First-principles data

Formula & Space group & Case & Functional & Remark & Fermi contact term for ⁶⁹Ga [MHz] & ⁶⁹Ga anisotropic hyperfine parameter b (A∥ = a + 2b) [MHz] \\
\hline
cubic GaAs & - & F on the As site (F$_{\mathrm{As}}$), charge +1, spin 1/2, about Cs symmetry, nucleus: Ga with 3 As at 2.45 to 2.48 Å, with the most spin & DD-PBE0 on HSE06 geometries & this charge is never the stable one; the isotropic part lacks core polarization & 1277 & 71.7 \\
hexagonal GaN & - & Fe on the Ga site neighboring a Ga monovacancy (Fe$_{\mathrm{Ga}}$–V$_{\mathrm{Ga}}$), charge -3, spin 5/2, about C1 symmetry, nucleus: Ga with 4 N at 1.92 to 1.96 Å, 3.2 Å from the atom with the most spin, the higher in isotropic coupling's size of 2 such & HSE & the isotropic part lacks core polarization & 7.55 & 0.76 \\
InGaZnO$_4$ & #10 & Li on the Zn site (Li$_{\mathrm{Zn}}$), Ga and Zn ordered in rows, charge 0, spin 1/2, about C1 symmetry, nucleus: Ga with 4 O at 1.84 to 1.87 Å, 2.66 Å from the atom with the most spin & HSE & the isotropic part lacks core polarization & -32.0 & -0.33 \\
beta-Ga2O3 & C2/m & N on O's site, charge +2, spin 1/2, on the O site with 3 Ga at a mean 1.91 Å, about C1 symmetry, nucleus: Ga with 5 O at 1.90 to 2.00 Å, 2.98 Å from the atom with the most spin & HSE & the isotropic part lacks core polarization & -11.3 & 1.42 \\